DFT results

PBE0-D3(BJ) on r2SCAN+rVV10 geometries gives the reaction Si-N + HBr → Si-Br + H-N of one molecule with one Si-N bond in silicon-rich amorphous SiN:H network in which H makes up 13% of the atoms (Si52N56H16 cell) (at one 1.75 Å bond picked as typical, with the attacked Si bonded to 1 H and 3 N, and the leaving N to 3 Si at angles of 108° and 133° to the bond) (remark: barely checked against measurements; the glass is a bond-switching model; probably about 0.2 eV too low, to judge by coupled cluster on molecules; the highest of 2 saddles) a reaction barrier measured from the free molecule and the empty glass of 2.03 eV and an ETS − E(lowest state of the molecule beside the bond) of 0.60 eV.
r2SCAN on r2SCAN+rVV10 geometries gives the reaction Zn-O + H2 → Zn-H + H-O of one molecule with one Zn-O bond in vitreous InGaZnO4 (at one 1.99 Å bond picked as typical, with the attacked Zn bonded to 4 O, and the leaving O to 3 Zn and 1 In at angles of 107°, 108° and 126° to the bond) (remark: barely checked against measurements; a learned potential made the glass; other bonds change too; probably about 0.2 eV too low, to judge by coupled cluster on molecules; the search is unsure in glasses with a metal; reducing the cations instead may be far more favourable) a reaction barrier measured from the free molecule and the empty glass of 1.64 eV and an ETS − E(lowest state of the molecule beside the bond) of 0.76 eV.